Compound	Space group	System	Functional	Remark	Result
orthorhombic intermetallic TaNi₅	Cmmm, No. 65	-1.5% biaxial strain in the (001) plane	DFT-PBEsol	-	atomic volume 11 Å³/atom
orthorhombic BaTeI	Immm, No. 71	-	GW (G₀W₀@HSE06)	-	calculated minimum vertical band gap 3.005 eV
tetragonal intermetallic SrPtPdGa₂	I-4m2, No. 119	-	DFT-r2SCAN	-	E_f -0.8 eV atom⁻¹
monoclinic Sn₃GeSe₄	Pm, No. 6	-	r2SCAN+rVV10	-	minimum first-shell distance around Se 2.544 Å; maximum first-shell bond length around selenium 2.789 Å
β-cristobalite SiO₂	I-42d, No. 122	+3% uniaxial strain along [100]	mBEEF	-	energy relative to the unstrained structure 2.891 meV/atom; uniaxial normal stress (compression negative) 2.288 GPa
cubic intermetallic IrPdMg₂	Fm-3m, No. 225	-	DFT (LDA)	-	atomic volume 14 Å³/atom
orthorhombic intermetallic Pt₄AgTiCu₄	Pmmm, No. 47	-	DFT-HSE06	-	atomic volume 14 Å³/atom
trigonal CsK₂F₃ (cesium potassium fluoride)	P-3m1, No. 164	-	DFT-PBEsol	-	polycrystalline shear modulus in the Voigt-Reuss-Hill approximation 15.43 GPa; E_Hill 39.53 GPa; C11 49.11 GPa; C12 18.58 GPa; C13 22.28 GPa
rhombohedral Zr₅Si (zirconium silicide)	R32, No. 155	-	r2SCAN+rVV10	-	electronic density of states near the Fermi level (within about 0.2 eV) 0.826 states/eV per atom
BaSr3O4	Pm-3m	-	DFT-PBEsol	-	one-third of the trace of the high-frequency dielectric tensor 3.985; n_avg (long-wavelength limit, mean over directions) 1.996; optical birefringence (extraordinary minus ordinary) 0.000
tetragonal intermetallic SrMg₂La	P4/mmm, No. 123	-	DFT (LDA)	-	atomic volume 31 Å³/atom
tetragonal LaNiP (lanthanum nickel phosphide)	I4₁md, No. 109	-	DFT (LDA)	-	atomic volume 18 Å³/atom
AlB2-type HfB₂	-	-3% uniaxial strain along [11-20]	DFT-r2SCAN	-	min. optical phonon freq. at Γ (imag. as negative) 439.4 cm⁻¹
SnHfSi2O8	C2/m	-	DFT-PBEsol	-	E_f -2.5 eV atom⁻¹
rhombohedral intermetallic BaNiCu₂	R3m, No. 160	-	DFT-PBEsol	-	C13 21.56 GPa; C33 104.6 GPa; C44 8.58 GPa; Poisson's ratio νH in the Hill approximation 0.330
monoclinic Sr₅MgSe₄S₂	C2/m, No. 12	-	HISS	doubtful: it includes the strain energy of another functional's geometry	E_mix (ref. Sr₅MgS₆ and Sr₅MgSe₆, both C2/m) 7.515 meV/atom
RbK2I3	P-3m1	-	PET-OMat-S (machine-learned potential)	-	bulk modulus K 10 GPa
Sn3PbSi2	Imm2	+3.6% biaxial strain in the (100) plane	PET-OMat-S (machine-learned potential)	-	atomic volume 33 Å³/atom
rhombohedral Cd₃Mg₂Se₅ (cadmium magnesium selenide)	R3m, No. 160	-	DFT-PBEsol	doubtful	static dielectric constant 9
tetragonal intermetallic HfZrCu	P4/mmm, No. 123	-	DFT-PBEsol	-	atomic volume 18 Å³/atom
tetragonal Zn₄STe₃	I-42m, No. 121	-	DFT-r2SCAN	-	electron effective mass 0.14 m_0
rhombohedral Cu₂SnCl₆ (copper tin chloride)	R3, No. 146	+3% biaxial strain in the (0001) plane	r2SCAN+D3(BJ)	-	energy relative to the unstrained structure 7.829 meV/atom; mean in-plane stress (negative in compression) 1.730 GPa
cubic BeZn₃S₄ (beryllium zinc sulfide)	P-43m, No. 215	-	DFT-r2SCAN	-	atomic volume 18 Å³/atom
MgZnSi2Sb4	I-4	-	DFT-PBEsol	-	harmonic average of the effective mass of holes over crystal directions 0.108 m_0; polycrystalline shear modulus in the Voigt-Reuss-Hill approximation 24.27 GPa; E_Hill 62.88 GPa; C11 74.67 GPa; C12 39.01 GPa; C13 40.78 GPa
monoclinic CaZnP (calcium zinc phosphide)	C2/m, No. 12	-	PBEsol+D3(BJ)	-	atomic volume 20 Å³/atom
CsCl3	R-3m	-	HISS	-	min. optical phonon freq. at Γ (imag. as negative) -51.90 cm⁻¹
tetragonal InSb (indium antimonide)	I4₁/amd, No. 141	-	r2SCAN+D3(BJ)-ATM	-	electronic density of states near the Fermi level (within about 0.2 eV) 0.493 states/eV per atom
tetragonal intermetallic Ir₂PdIn₂Ga	I4mm, No. 107	-	DFT-PBEsol	-	polycrystalline longitudinal elastic wave velocity vl 4.269 km/s; polycrystalline transverse sound velocity 1.930 km/s; θD^el 257.9 K
MgPbGeO4	Pmc21	-	DFT-PBEsol	-	electronic density of states near the Fermi level (within about 0.4 eV) 0.155 states/eV per atom; polycrystalline shear modulus in the Voigt-Reuss-Hill approximation 39.43 GPa; E_Hill 99.56 GPa; Poisson's ratio νH in the Hill approximation 0.263; polycrystalline longitudinal elastic wave velocity vl 4.251 km/s; polycrystalline transverse sound velocity 2.413 km/s
monoclinic InSbS₃	C2/m, No. 12	-1% biaxial strain in the (100) plane	PET-MAD-S 1.6+D3(BJ) (machine-learned potential)	without LO-TO splitting	highest Γ-point phonon frequency 329 cm⁻¹
rhombohedral ThOsH₆ (thorium osmium hydride)	R-3m, No. 166	+2% biaxial strain in the (10-10) plane	DFT-PBEsol	-	static dielectric constant 49
orthorhombic Pt₂ZnB (platinum zinc boride)	Imma, No. 74	-	PET-MAD-S 1.6 (machine-learned potential)	-	E_f -0.2 eV atom⁻¹